| formula | symmetry | case | theory | remark | formation energy [eV] |
|---|---|---|---|---|---|
| cesium silver fluoride CsAgF3 | I4/mcm | neutral Ag vacancy, 30-atom cell, from the pure elements | GGA-PBEsol | - | 1.38 |
| vacancy-ordered double perovskite Cs2SnCl6 | - | neutral Sn vacancy, 36-atom cell, from the pure elements | r2SCAN+rVV10 | doubtful: it includes the strain energy of another functional's geometry | 7.95 |
| calcium gold nitride Ca2AuN | P2_1/m | neutral Ca vacancy (4-fold site), 32-atom cell, from the pure elements | MACE-MPA-0 (machine-learned potential) | - | 3.97 |
| lead bismuth titanium oxide PbBi2TiO6 | R3 | neutral Bi vacancy (site 2 of 2), 30-atom cell, from the pure elements | PET-OMat-S (machine-learned potential) | - | 3.79 |
| zinc blende AlAs | - | neutral As on the Al site, 54-atom cell, Al-rich | PET-OMAD-S (machine-learned potential) | - | 2.89 |
| barium strontium platinum antimonide BaSrPt2Sb6 | C2 | neutral Pt vacancy (site 2 of 2), 30-atom cell, from the pure elements | PET-OMAD-S (machine-learned potential) | - | 0.89 |
| GeBiSbTe4 | R3m | neutral Te-on-Ge antisite, 28-atom cell, from the pure elements | PET-OMAD-S (machine-learned potential) | doubtful: it includes the strain energy of another functional's geometry | 0.65 |
| thorium hafnium oxide ThHf2O6 | P-31m | neutral native Hf interstitial, 27-atom cell, from the pure elements | AM05 | doubtful: it includes the strain energy of another functional's geometry | 3.37 |
| Cu2NF | P-4m2 | neutral Cu vacancy, 32-atom cell, from the pure elements | LDA | doubtful: it includes the strain energy of another functional's geometry | 1.58 |
| defect chalcopyrite MnGa2S4 | - | neutral Ga vacancy (site 2 of 2), 35-atom cell, from the pure elements | PET-OMat-S (machine-learned potential) | - | 3.80 |
| rock-salt ScN | Fm-3m | neutral Sc vacancy, 32-atom cell, N-rich | GGA-PBE | - | 5.35 |
| Al5GaNP2As3 | Cm | neutral As vacancy (site 1 of 3), 36-atom cell, from the pure elements | PBE+D3(BJ) | doubtful: it includes the strain energy of another functional's geometry | 2.58 |
| Ge2N2O | Cm | neutral N vacancy, 30-atom cell, from the pure elements | PW91 | doubtful: it includes the strain energy of another functional's geometry | 2.53 |
| indium aluminum phosphide In3Al2P5 | Cm | neutral P vacancy (site 3 of 5), 30-atom cell, from the pure elements | revPBE+D3(BJ) | doubtful: it includes the strain energy of another functional's geometry | 4.59 |
| Ti-Ta-Mo compound TiTaMo4 | Amm2 | neutral Mo vacancy (next to 4 Mo, 2 Ta and 2 Ti), 36-atom cell, from the pure elements | PET-MAD-S 1.6 (machine-learned potential) | - | 3.01 |
| GaAlN2 | P3m1 | neutral Al-on-Ga antisite (site 1 of 3), 48-atom cell, from the pure elements | GGA-PBEsol | doubtful: it includes the strain energy of another functional's geometry | -1.86 |